BeSi$_{2}$B$_{2}$ (I$\bar{4}$2d)
functional: r2SCAN
bulk modulus K: 156 GPa

PrNdTe$_{2}$ (R3m)
functional: r²SCAN+rVV10
bulk modulus K: 63 GPa

TiTaVC$_{3}$ (P3m1)
functional: r2SCAN
bulk modulus K: 301 GPa

half-Heusler NaMgP
functional: r2SCAN
bulk modulus K: 50 GPa

Cu$_{5}$CdSn$_{2}$Te$_{4}$Se$_{4}$ (P$\bar{4}$2m)
functional: PBEsol
bulk modulus K: 60 GPa

Ba6CoIn2Ta3O18 (R-3m)
functional: r²SCAN+rVV10
bulk modulus K: 142 GPa

YRuIrSn (F$\bar{4}$3m)
functional: PBEsol
bulk modulus K: 176 GPa

PtRe2O6 (P-31m)
functional: r2SCAN
bulk modulus K: 263 GPa